DFT results

- Re2SeS3 in Imm2, (110) surface: r2SCAN+rVV10 surface energy 0.92 J/m²
- tungsten trioxide (WO3) in P2/c, (20-1)-oriented surface: r2SCAN (remark: perhaps lowered by a distortion) surface energy 0.50 J/m²
- LaPd2Cd3 in P6/mmm, (21-31)-oriented surface: PBEsol surface energy 1.01 J/m²
- B1 aluminum phosphide, (100)-oriented surface: r2SCAN surface energy 0.57 J/m²
- YCoNiSi2 in I-4m2, (001) surface: PBEsol surface energy 1.91 J/m²
- LaBN2 in Cmc21, (010)-oriented surface: r2SCAN+rVV10 surface energy 1.44 J/m²
- Ni4SiB in P-6, (10-12)-oriented surface, no spin: r2SCAN surface energy 2.26 J/m²
- MnAg3 in Pm-3m, (100) surface: r2SCAN surface energy 1.09 J/m²
- ScPtAl in Pnma, (001) surface: r2SCAN surface energy 1.72 J/m²
- MgSb2S4 in Pnma, (101)-oriented surface: r2SCAN+rVV10 surface energy 0.45 J/m²
- TiP-type HfAs in P63/mmc, (10-11) surface: r2SCAN surface energy 1.36 J/m²
- CuPt3O4 in Pmna, (010)-oriented surface: r2SCAN+rVV10 (remark: may be polar) surface energy 1.80 J/m²